Simulation summary

formula, symmetry, system, method, remark, result
Sb2 Se2 Te1, R3m, "tantalum-on-antimony substitution (next to 6 Se), 1 in every 14 substituted", TM, doubtful: it includes the strain energy of another functional's geometry, substitution energy 0.10 eV
ordered ZnS0.25Se0.5Te0.25, Amm2, "mercury-on-zinc substitution (next to 2 Se and 2 Te), 1 in every 16 substituted", HSE, doubtful: it includes the strain energy of another functional's geometry, substitution energy 1.30 eV
YPt3As, I4mm, -, r²SCAN, -, E_form -0.93 eV atom⁻¹
ordered CuIn0.5Al0.5O2, Imm2, "magnesium-on-aluminum substitution, 1 in every 4 substituted", r2SCAN+rVV10, -, substitution energy 1.56 eV
Al1 Cu7, Fm-3m, "neutral vacancy on the aluminum sublattice, cell size N_atoms = 32", HSE, -, mean density of states in a window of roughly ±0.4 eV centred on EF 0.231 states/eV per atom
Al2 Cu1 Rh3, P4/mmm, "silicon-on-aluminum substitution, 1 in every 8 substituted", GGA-PBEsol, -, mean density of states in a window of roughly ±0.4 eV centred on EF 0.520 states/eV per atom
Ge1 La1(1 0 0) surface, Cmcm, 6.8 Å slab, r²SCAN, -, vacuum work function 3.43 eV
Al1 S3 Y4, Cmmm, "phosphorus-on-sulfur substitution (site 2 of 2), 1 in every 12 substituted", HISS, -, mean density of states in a window of roughly ±0.4 eV centred on EF 0.252 states/eV per atom
Bi4 Pd1 Rh1(1 0 1) surface, P4/mmm, 3.9 Å slab, LDA, "doubtful: the k-mesh, or the interpolation on it, may be too coarse", mean density of states in a window of roughly ±0.2 eV centred on EF 0.528 states/eV per atom
Y4Ni2Ru2Ga, Cm, -, mBEEF, doubtful: it includes the strain energy of another functional's geometry, enthalpy of mixing ΔH_mix from the C2/m end members Y4Ni4Ga and Y4Ru4Ga -15.87 meV atom⁻¹
As2 C1 V2, R-3m, "atomically thin sheet, 1 ML", r2SCAN+rVV10, -, vacuum work function 5.24 eV
Ga1 In4 N6 Sc1, P3, "aluminum-on-indium substitution (site 1 of 2), 1 in every 12 substituted", PET-OMat-S (machine-learned potential), -, substitution energy -2.82 eV
Cd5SSeTe3, Cm, "(010) surface, 4.4 Å film", HISS, -, "calculated direct gap Eg,dir 3.121 eV"
N3 Ti5 V1, Cmmm, "chromium-on-vanadium substitution, 1 in every 4 substituted", r²SCAN, -, cell length a 6.968 Å; b 20.58 Å; c-axis length 3.004 Å; mean distance between the dopant and its 3 nearest neighbours 2.024 Å; per-atom volume change ΔV/V0 0.067 %
MgAg2SnTe4, I-42m, "In substituting for Mg, 1 in 5", GGA-PBEsol, -, calculated E_gap (HOMO-LUMO) 0.000 eV
Ba2 Br1 In1 O3(1 0 0) surface, P4/nmm, 10.6 Å slab, LDA, doubtful: it includes the strain energy of another functional's geometry, specific surface energy 0.82 J/m2